crystal	system	method	remark	initial-state indium 1s core-electron binding energy minus its mean value in the film without defects [eV]	initial-state In 1s core-level binding energy shift relative to the same atom in the defect-free structure [eV]
amorphous In-Ga-Zn oxide (In:Ga:Zn = 1:1:2)	In atom (bonded to 6 O; 3.90 Å from the defect) at an O vacancy (charge +2; the missing O was bonded to 2 In and 2 Zn; nearest metals Zn at 2.3 Å, In at 2.3 Å, In at 2.3 Å, Zn at 2.8 Å and Zn at 3.2 Å)	DFT-r2SCAN	not checked against measurements; a learned potential made the glass; without the cell's charged background, about 0.2 eV higher per unit of positive charge; with the core hole its sign may differ	0.22	0.40
a-InGaZnO (In:Ga:Zn = 1:4:1)	In atom (bonded to 5 O; 2.52 Å from the defect) at interstitial H (charge +1; as a hydroxyl; nearest metals Ga at 2.3 Å, In at 2.5 Å, In at 2.5 Å, Ga at 2.6 Å and Ga at 2.8 Å)	DFT-r2SCAN	not checked against measurements; a learned potential made the glass; without the cell's charged background, about 0.2 eV higher per unit of positive charge; with the core hole its sign may differ	-0.20	0.24
amorphous In-Ga-Zn oxide (In:Ga:Zn = 10:1:1)	In atom (bonded to 5 O; 3.69 Å from the defect) at an O vacancy (charge 0; the missing O was bonded to 3 In and 1 Ga; nearest metals Ga at 1.7 Å, In at 1.9 Å, In at 2.4 Å, In at 2.9 Å and In at 3.5 Å)	DFT-r2SCAN	not checked against measurements; a learned potential made the glass; with the core hole its sign may differ	-0.02	0.01
a-In-Zn-O (cation ratio In:Zn = 5:1)	In atom (bonded to 6 O; 2.60 Å from the defect) at interstitial H (charge -1; as a hydroxyl; nearest metals In at 2.6 Å, In at 2.8 Å, In at 2.8 Å, In at 2.8 Å and In at 2.8 Å)	DFT-r2SCAN	not checked against measurements; a learned potential made the glass; it may ionize in a larger cell; metals trap two of the electrons, and in HSE06 such forms are almost never as stable as charge +1; includes a lasting rearrangement of the glass; without the cell's charged background, about 0.2 eV higher per unit of positive charge; with the core hole its sign may differ	0.45	0.19